Computed values

CeCsMnO3 (#63) / r2SCAN+U / net moment 0.00 μB per atom
calcium silicon nitride (CaSiN2) (#64) / r2SCAN / net moment 0.00 μB per atom
O6Sc3Ti (#148) / r2SCAN (remark: the magnetic order is undecided) / net moment 0.10 μB per atom
BaLa2O7Y2 (#36) / HSE06 / net moment 0.00 μB per atom
Bi2Pd3S2 (#199) / r2SCAN / net moment 0.00 μB per atom
Ti4MnSb2 (I4/mcm) / r2SCAN / net moment 0.13 μB per atom
wurtzite-derived Mg2N3P / r2SCANh / net moment 0.00 μB per atom
Ca2Cl7Rb3 (#139) / r2SCAN / net moment 0.00 μB per atom
Ca3MgMnO6 (R-3c) / r2SCAN+U / net moment 0.00 μB per atom
Ni2TaAl (Fm-3m) / r2SCAN / net moment 0.00 μB per atom
Cs3F9Fe2 (#194) / r2SCAN+U (remark: the magnetic order is undecided) / net moment 0.00 μB per atom
copper monoxide (CuO) (#131) / r2SCAN / net moment 0.00 μB per atom